Simulation summary

Compound, Space group, Case, Method, Remark, Result
reaction Rh(EtCp)(CO)2(g) + 2 CH3OH(g) → Rh(s) + EtCpH(g) + 1/20 cyclo[C(CHCH3)CHCHCHCH](g) + 2 CO2(g) + 33/20 CH4(g), -, EtCpH: 1-ethylcyclopentadiene, CCSD(T) with measured sublimation enthalpies, -, reaction enthalpy at 298 K -1.98 eV
tungsten disulfide, -, "S primary knock-on atom (PKA), 2H, PKA with 3 W neighbours, 150 atoms, T = 0 K, r2SCAN+rVV10 lattice, direction [-1 0.04 0.96 0.42], 4° from the closest bond vector, passing 0.2 Å from the W atom 2.4 Å ahead", r2SCAN molecular dynamics, not checked against measurements; from the kinematics of one head-on collision with a free atom, minimum hydrogen ion kinetic energy to reach the recoil threshold for any stable defect 139 eV; minimum helium ion kinetic energy to reach the recoil threshold for any stable defect 41.6 eV; minimum boron ion kinetic energy to reach the recoil threshold for any stable defect 21.7 eV; minimum fluorine ion kinetic energy to reach the recoil threshold for any stable defect 17.5 eV; minimum argon ion kinetic energy to reach the recoil threshold for any stable defect 16.6 eV; minimum arsenic ion kinetic energy to reach the recoil threshold for any stable defect 19.5 eV
amorphous indium gallium oxide with an atomic In:Ga ratio of 1:2, -, "O atom (bonded to 3 Ga; to 1 In and 2 Ga without the defect; 2.97 Å from the defect) at an O vacancy holding one H (charge +1; as H on metal; the missing O was bonded to 3 Ga; nearest metals Ga at 1.7 Å, Ga at 1.9 Å, Ga at 2.2 Å, In at 3.2 Å and Ga at 3.7 Å)", LAK on r2SCAN geometries, such values missed their lab check; a learned potential made the glass; includes a lasting rearrangement of the glass, NQCC C_Q for ¹⁷O 4.27 MHz
As vacancy near the pseudomorphic In₀.₅Al₀.₅As/In₀.₅Ga₀.₅As(001) interface, -, "9.5 Å into the In0.5Ga0.5As from interface 2, at a site bonded to 2 Ga + 2 In, Fermi level at the VBM of In0.5Ga0.5As, against grey As", HSE, one site in one model; not converged with the cell's size; not checked against measurements, formation energy of the -1 charge state 3.53 eV
amorphous phase of In-Ga-Zn-O with 1:4:1 cation stoichiometry, -, "O atom (neighbours Ga at 1.88 Å (which has 5 O), Ga at 1.91 Å (6 O), Ga at 2.02 Å (5 O)), quenched structure 1, no defects, broadening of 1 eV, energy axis shifted so the ZnO peak matches experiment", r2SCAN with a full core hole, such values missed their lab check; a learned potential made the glass, X-ray absorption onset E_onset at the O K edge (0.25 Mb criterion) 532.30 eV; intensity-weighted mean energy of the O K-edge absorption (528–548 eV) 539.11 eV; O K-edge XAS peak position (1st of 2 peaks) 534.0 eV; O K-edge absorption peak energy (2nd of 2 peaks) 542.1 eV
"O-covered Ir(111) (0.25 ML, fcc sites, 2×2)", -, "surface Ir atom (bonded to 9 Ir, and to F of the adsorbate; 1.3 Å below the adsorbate-free surface's top heavy atom) beside intact adsorbed SiMe3F, coverage = 0.98/nm2", r2SCAN on r2SCAN+rVV10 geometries, -, "Q_Bader of Ir (ground state) 0.09 e; Bader atomic charge q(Ir) in the core-hole final state, hole charge counted -0.07 e"
single Ru adatom on the Ta(110) surface whose outermost layer is one-quarter Sb, -, -, r2SCAN+rVV10, "not checked against measurements; the adatom is metastable, as it's lower once it enters or rearranges the surface; probably depends on the cell's size; the added element's arrangement is assumed", activation barrier for atomic exchange between the adatom and the surface layer 0.686 eV
reaction Ni(cyclo[CCHCHCHCH])(Cp)* → Ni(Cp)* + cyclo[CCHCHCHCH]* on Ni/Si-terminated NiSi(010) (axes b < a < c), -, -, harmonic transition-state theory on rev-vdW-DF2, "this method missed its lab check on barriers; the surface itself rearranges; the barrier may be far too high, as the path may not begin at the reactant's lowest pose", "log10 of the reverse rate coefficient in s⁻¹ per surface site at 300 °C, for unit coverages of the reacting species 4.8"
single Ag adatom on Pt(111) with both in-plane lattice constants reduced by 1.5%, -, -, transition-state theory on RPBE with r2SCAN+rVV10's prefactor, "not checked against measurements; only a scale, as the barrier is under 3 kT", Γ_hop per path in the easiest direction at 100 °C 9.1e+10 s⁻¹; Γ_hop per path in the easiest direction at 250 °C 2e+11 s⁻¹; Γ_hop per path in the easiest direction at 400 °C 3.2e+11 s⁻¹
"breaking of the Si-O bond in a cluster model of SiO₂, Si(OH)₃-OSi(OH)₂F, on reaction with OH⁻ in the aqueous phase", -, "plus 3 explicit H2O, etchant conc. 1 M, proceeding associatively on a path other than the lowest found", ωB97M-V/SMD//B3LYP-D4, this method missed its lab check, Gibbs free energy of activation ΔG‡ at 25 °C for the greatest climb from the reactants or any previously reached minimum 68.4 kJ mol⁻¹
α-cristobalite SiO₂(101) with 4.9 Q3 silanols (single Si-OH) per nm², -, "reaction O-SiHMe2* + O3 → O-SiHMe(OOOMe)* (oxidant's insertion; following O-H* + SiH2Me2 → O-SiHMe2* + H2; the grafted Si is bonded to one O of the surface), lateral cell area of 1.63 nm²", transition-state theory on ωB97M-V//r2SCAN+rVV10, not checked against measurements; a lower path may exist; a spin crossing wasn't calculated; one determinant describes ozone poorly; other bonds change too, "log10 of the reaction rate per free site in s⁻¹ from the gas at 1 Torr and 100 °C -11.4; log10 of the reaction rate per free site in s⁻¹ from the gas at 1 Torr and 200 °C -8.6; log10 of the reaction rate per free site in s⁻¹ from the gas at 1 Torr and 300 °C -6.7; log10 of the reaction rate per free site in s⁻¹ from the gas at 1 Torr and 400 °C -5.4; lg(k/s⁻¹), adsorbed state → TS, at 100 °C -5.2; lg(k/s⁻¹), adsorbed state → TS, at 200 °C -1.7"
nickel monoaluminide, "Pm-3m, cubic", "Cu_Ni–O_Ni pair (with O off-center), structure type: CsCl, supercell size: 108 sites", RPBE on rescaled r2SCAN geometries, "not checked against measurements; may include binding to the vacancy beside O; only an order of magnitude, with no vibrational entropy", log10 of the equilibrium association constant K = [XY]/([X][Y]) in dilute solution at 100 °C (pair and free-solute concentrations per host atom) 1.6; log10 of the equilibrium association constant K = [XY]/([X][Y]) in dilute solution at 400 °C (pair and free-solute concentrations per host atom) 1.5
an interstitial N2 molecule in amorphous In-Ga-Zn oxide (In:Ga:Zn = 3:1:2), -, -, HSE, a learned potential made the glass; not checked against measurements; a lower hop is often missed; one hop doesn't show how mobile it is, standard deviation of the lowest single-hop N₂ migration barrier over void-adjacent sites in charge state 0 0.86 eV
β-Si3N4(0001) with 6.0 NH2 and 6.0 NH per nm², -, "band of the symmetric N-H stretch of weakly hydrogen-bonded NH2 bonded to Hf and Si (the lower in wavenumber of 2 such; one mode per cell) at the reacting site after the step N-HfCl2(NH2)* + NH3 → N-HfCl(NH2)2* + HCl (earlier: HfCl4 binds at N-H and loses Cl as HCl, then NH3 replaces the grafted group's Cl with NH2, releasing HCl), 1.5 nm² cell", r2SCAN+rVV10, the product may have lower forms, mean bond length ⟨r⟩ of the stretching bonds 1.020 Å; axial component of the bond's Cartesian interatomic force constant 38.5 eV/Å²; hydrogen-to-chlorine distance in the hydrogen bond 2.34 Å
elementary step SiF₄* → SiF₃* + F* on the Si-terminated (210) surface of HfSi (cell with b < c < a), -, -, harmonic transition-state theory on RPBE//rev-vdW-DF2, DFT didn't follow the whole path, "decadic logarithm of the forward rate coefficient in s⁻¹ at 200 °C 8.3; decadic logarithm of the forward rate coefficient in s⁻¹ at 300 °C 9.0; decadic logarithm of the forward rate coefficient in s⁻¹ at 400 °C 9.4; log10 of the reverse rate coefficient in s⁻¹ per surface site at 300 °C, for unit coverages of the reacting species 2.6; log10 of the reaction probability per incident gas molecule at 300 °C -7.2"
amorphous In-Zn oxide (In:Zn = 5:1), -, "O atom (bonded to 2 In and 2 Zn at 2.03 to 2.25 Å) (the lower in coupling of 2 such), defect-free, quenched sample 5", HSE06 on r2SCAN geometries, such values missed their lab check; a learned potential made the glass, NQCC C_Q for ¹⁷O 2.42 MHz
diamond cubic Si, Fd-3m, "Te on Si's site next to interstitial O, charge +1, spin 1/2, about Cs symmetry, nucleus: Si with 4 Si at 2.35 to 2.36 Å, 5.78 Å from the atom with the most spin, mean of 2 alike", r2SCAN on HSE06 geometries, probably depends on the cell's size, spin density integrated over the atom's Voronoi cell 0.006 electrons
B interstitial at the Σ5 (210)[001] symmetric tilt GB in fcc Cu, -, "0 K tensile test normal to the GB at fixed cross section, one B solute per 0.14 nm² of GB, bicrystal model with 30 sites, 3.6 Å smallest width and 12 Å GB spacing, elongation relative to the clean bicrystal, tension positive", r²SCAN, not fully relaxed, normal stress at 27% strain 14.8 GPa
Ni adatom on the Se side of free-standing monolayer Janus 2H-WSSe, -, -, rev-vdW-DF2, not checked against measurements, "formation energy for charge state q = 0, with μ_Ni from face-centered cubic Ni 2.19 eV"
bare a-Al₂O₃, -, "etch step *Al + *OH + HBr(g) → *Al-Br + H2O(g) (HBr turning OH into H2O; once the site has reacted with 1 HBr), at a site with one Al that starts bonded to O at 1.78, O at 1.78, O at 1.86, O at 1.89 and O at 1.90 Å, 1.11 nm² cell", r2SCAN+rVV10, one patch of a glass that a learned potential made; charges from the smooth valence density, Bader effective charge of the reacting O atom at the reaction's saddle point -1.42 e; Bader effective charge of the reacting Br atom at the reaction's saddle point -0.56 e; Bader effective charge of the reacting H atom at the reaction's saddle point 0.47 e
fluorinated (001) surface of monoclinic HfO₂ with a bridging F coverage of 7.6 nm⁻², -, "O atom (bonded to 2 H, and to Hf of the surface; donating an H bond to O) of intact adsorbed H2O, coverage = 0.95/nm2", r2SCAN ΔSCF on r2SCAN+rVV10 geometries, "its lab check passed, but had no case like this; one of several forms of this termination; the surface is metastable, as it has a lower form", "E_B(O 1s) (adsorbate-free surface E_vac = 0, calibrated to one experimental line) 540.05 eV; O 1s chemical shift referenced to the substrate's own O 1s line 3.61 eV; initial-state component of the O 1s binding energy shift with respect to the substrate line 1.47 eV; final-state component of the O 1s CLS (referenced to the substrate line) 2.14 eV"
tetragonal SrTiO3, I4/mcm, "Pd on Ti's site, net spin 0 μB at charge 0 and 1 μB at charge -1", DD-r2SCAN, depends on the cell's size; may include a distortion of the host itself, mass-weighted displacement ΔQ between charge states 0 and -1 2.27 amu^½ Å; maximum ionic displacement between the 0 and -1 charge states 0.19 Å
Ga vacancy with 3 extra H atoms near the Al₂SiO₅/GaN(0001) interface, -, "3.5 Å from the Al₂SiO₅/Ga-face GaN(0001) interface (interface 1), on the GaN side", r²SCAN, one site in one model; the defect moves or rebonds away from this site; includes a wider rearrangement of the stack; not checked against measurements, defect passivation energy with a reservoir of H₂ molecules and a mid-gap Fermi level in GaN (negative for an exothermic reaction) -6.38 eV
"SiH₂I₂ on the bare In₂O₃(111) surface, bixbyite structure", -, "undissociated, 0.56 molecules/nm²", rev-vdW-DF2//r2SCAN+rVV10, "not checked against measurements; at best metastable, as a reacted form is lower in r2SCAN+rVV10", E_ads (negative for stable adsorption) -0.78 eV